DFT results

- CH2CH2I(ads) on CH3-precovered Ru(0001) with a CH3 areal density of 5.9 × 10^14 cm⁻², 1.02 nm² cell: rev-vdW-DF2 (remark: this method missed its lab check on clean surfaces; an adsorbed state may be short-lived) formation energy referenced to gas-phase CH4, HI and H2 1.15 eV
- CCCHCHCCO adsorbed on Mo(111): rev-vdW-DF2 (remark: this method missed its lab check) formation energy referenced to gas-phase CH4, H2O and H2 4.41 eV